First-principles data

Co3Pd [I4/mmm], Cu_Co (site 2 of 2), 16.7% Cu-doped by DFT-r2SCAN → lattice constant a 3.719 angstrom, unit cell dimension c 7.007 angstrom, average distance from the impurity site to the 12 nearest atoms 2.583 angstrom, ΔV_atom/V_atom 0.781 %
Ta5Mn4Rh [P4/mmm] by DFT-r2SCAN → lattice constant a 3.039 angstrom, unit cell dimension c 15.67 angstrom, density ρ 14.08 g/cc, average distance from each atom to its closest neighbor 2.640 angstrom, shortest interatomic distance d_min 2.615 angstrom
MnCo2Al [Fm-3m], Fe substituting for Mn, 1 in 8 by DFT-PBEsol → lattice constant a 5.625 angstrom, average distance from the impurity site to the 8 nearest atoms 2.425 angstrom, ΔV_atom/V_atom -0.012 %
BaY2S3 [P-3m1], Sc_Y, 1 out of 8 by DFT-r2SCAN → lattice constant a 4.013 angstrom, unit cell dimension c 10.28 angstrom, average distance from the impurity site to the 6 nearest atoms 2.709 angstrom, ΔV_atom/V_atom -1.293 %
Ge2MnTe4 [R-3m] by r2SCAN+rVV10 → lattice constant a 3.994 angstrom, unit cell dimension c 41.33 angstrom
MnNiSn [F-43m], Fe_Ni, 1 out of 8 by DFT-PBEsol (remark: doubtful) → lattice constant a 5.783 angstrom, average distance from the impurity site to the 8 nearest atoms 2.501 angstrom, ΔV_atom/V_atom -0.030 %
Mg2CdZnTe4 [Cm] by DFT-r2SCAN → lattice constant a 15.00 angstrom, unit cell dimension b 4.514 angstrom, unit cell dimension c 7.849 angstrom
KTl2TaSe4 [I-42m] by DFT-r2SCAN → lattice constant a 7.962 angstrom, unit cell dimension c 8.063 angstrom